DFT results

Q: What does r2SCAN give for an O atom (bonded to 2 In and 1 Ga at 1.87 to 2.24 Å) in amorphous InGaZnO4 (cooled at 270 K/ps) (defect-free, quenched sample 2) (remark: such values missed their lab check; a learned potential made the glass)?
A: The electric quadrupole coupling constant C_Q of the O-17 nucleus is 4.29 MHz and the quadrupolar asymmetry parameter ηQ is 0.58.